First-principles data

Calculations on Ir2CoScB2 [Cccm] with LDA yield a density of states within about 0.4 eV of the Fermi level of 0.482 states/eV per atom. Calculations on GaInMg2Ba [Fmm2] with PBEsol yield a density of states within about 0.4 eV of the Fermi level of 0.557 states/eV per atom. With r²SCAN+D3(BJ), we obtain for SnTi4GeAs2Te4 [I-42m] (at 1.5 GPa) a density of states within about 0.4 eV of the Fermi level of 0.480 states/eV per atom. With HSE06, we obtain for Sn2CdBeSb2As2 [Fmm2] a density of states within about 0.4 eV of the Fermi level of 0.054 states/eV per atom and an energy of mixing from BeCdSn2As4 and BeCdSn2Sb4 in the I-42m structure of 25.90 meV/atom. With PBEsol, we obtain for MoW2TaSi8 [Cmmm] a density of states within about 0.4 eV of the Fermi level of 0.208 states/eV per atom, a shear modulus (Hill average) of 178.0 GPa, a Young's modulus (Hill average) of 419.8 GPa, a Poisson's ratio (Hill average) of 0.180, a longitudinal speed of sound in a polycrystal of 7.172 km/s and a transverse speed of sound in a polycrystal of 4.482 km/s. Calculations on Bi3In2Ga3Sb2 [C2] with PBEsol yield a density of states within about 0.4 eV of the Fermi level of 0.083 states/eV per atom and a highest zone-centre vibration of the computed cell of 202.2 cm⁻¹. Calculations on AlWBa2O6 [Fm-3m] with r²SCAN yield a density of states within about 0.4 eV of the Fermi level of 0.466 states/eV per atom. With WC, we obtain for RuFeSi2 [P4/mmm] (remark: doubtful: the average over energy may be far from the value at the Fermi level itself, and can even change the other way) a density of states within about 0.4 eV of the Fermi level of 0.303 states/eV per atom. With r²SCAN, we obtain for Sn6Cu3NiCo2 [R-3] (at 4 GPa) a density of states within about 0.4 eV of the Fermi level of 0.505 states/eV per atom. Calculations on FePt [Fddd] with HSE06 yield a density of states within about 0.4 eV of the Fermi level of 0.430 states/eV per atom, a spin polarisation near the Fermi level of -46.32 % and a largest spin moment on one atom of 3.572 μB. When FePt (CuAuI type, P4/mmm) is measured, the ordered moment is 2.8 μB (for Fe, 300 K, ordered, moment parallel to c, neutron diffraction). With LDA, we obtain for WRb3S4 [I-43m] a density of states within about 0.4 eV of the Fermi level of 0.510 states/eV per atom. With PBEsol, we obtain for W2NbTaBC [P1] a density of states within about 0.4 eV of the Fermi level of 0.378 states/eV per atom, a shear modulus (Hill average) of 152.1 GPa, a Young's modulus (Hill average) of 384.7 GPa, a highest zone-centre vibration of the computed cell of 748.0 cm⁻¹, an energy of mixing from TaNbW2C2 and TaNbW2B2 in the Pm structure of -15.88 meV/atom and a Poisson's ratio (Hill average) of 0.265. With TPSS, we obtain for WNb2 [P-3m1] a density of states within about 0.4 eV of the Fermi level of 0.958 states/eV per atom. With SOGGA, we obtain for AuZr4Hf [P4/mmm] a density of states within about 0.4 eV of the Fermi level of 1.065 states/eV per atom. With HSEsol, we obtain for CoTa2 [I4/mcm] a density of states within about 0.4 eV of the Fermi level of 0.631 states/eV per atom. With HSE06, we obtain for Si2GeC [C2/m] a density of states within about 0.4 eV of the Fermi level of 0.056 states/eV per atom and an energy of mixing from SiGe and SiC in the C2/m structure of 125.5 meV/atom. Calculations on NbTa5S6 [P-31m] with HSE06 yield a density of states within about 0.4 eV of the Fermi level of 0.465 states/eV per atom, a highest zone-centre vibration of the computed cell of 388.9 cm⁻¹ and an energy of mixing from NbS and TaS in the P63/mmc structure of -2.401 meV/atom. Calculations on Ag2MgSrBa2 [I4/mmm] with HSE06 yield a density of states within about 0.4 eV of the Fermi level of 0.766 states/eV per atom and an energy of mixing from Ba3MgAg2 and Sr3MgAg2 in the P4/mmm structure of -2.394 meV/atom. With r²SCAN+D3(BJ)-ATM+SOC, we obtain for Ru5Ti [Amm2] a density of states within about 0.4 eV of the Fermi level of 1.076 states/eV per atom. With HSE06, we obtain for Cu3HfSe4 [P-43m] a density of states within about 0.4 eV of the Fermi level of 0.653 states/eV per atom. With rMS-RPBEl, we obtain for Sn5Ni4Ge3 [P-43m] (remark: doubtful) a density of states within about 0.4 eV of the Fermi level of 0.369 states/eV per atom. With r²SCAN+SOC, we obtain for Ta2W2Si7Ge [I4mm] a density of states within about 0.4 eV of the Fermi level of 0.208 states/eV per atom. Calculations on NbTa3Se8 [R-3m] with r²SCAN+D3(BJ) yield a density of states within about 0.4 eV of the Fermi level of 0.487 states/eV per atom, a highest zone-centre vibration of the computed cell of 285.9 cm⁻¹ and an energy of mixing from TaSe2 and NbSe2 in the R-3m structure of -2.037 meV/atom. Calculations on Al4Ir5RuMo2 [I4/mmm] (+0.8% uniaxial strain along [100]) with PBEsol yield a density of states within about 0.4 eV of the Fermi level of 0.319 states/eV per atom, an energy relative to the unstrained cell of 0.979 meV/atom and a uniaxial stress, positive in tension of 2.855 GPa. Calculations on La3Bi6SbAs2 [C2/m] (-0.5% biaxial strain in the (010) plane) with PBEsol yield a density of states within about 0.4 eV of the Fermi level of 0.540 states/eV per atom, an energy relative to the unstrained cell of 0.498 meV/atom and a mean in-plane stress, positive in tension of -0.614 GPa. Calculations on Ru3Co3Ta2 [Fmmm] with WC yield a density of states within about 0.4 eV of the Fermi level of 1.088 states/eV per atom. With vdW-DF2, we obtain for Al2AgCuO4 [I-4] a density of states within about 0.4 eV of the Fermi level of 0.559 states/eV per atom. Calculations on Sc6As3TeSe2 [C2/m] with HSE06 yield a density of states within about 0.4 eV of the Fermi level of 0.349 states/eV per atom. With r²SCAN+SOC, we obtain for Bi3SnGaZn [C2] a density of states within about 0.4 eV of the Fermi level of 0.153 states/eV per atom. With LAK, we obtain for Ag4Pt3Pd2 [Fmm2] a density of states within about 0.4 eV of the Fermi level of 0.625 states/eV per atom. Calculations on RuCo3Sr8 [Pm-3m] (on the lattice of Sr8RuIr3) with HSE06 yield a density of states within about 0.4 eV of the Fermi level of 0.477 states/eV per atom, a spin polarisation near the Fermi level of -4.64 % and a largest spin moment on one atom of 2.083 μB. Calculations on Sc6Co3RuNi2 [I4mm] with PBEsol+SOC yield a density of states within about 0.4 eV of the Fermi level of 0.556 states/eV per atom, a largest spin moment on one atom of 0.521 μB and a largest orbital moment on one atom, in size of 0.028 μB.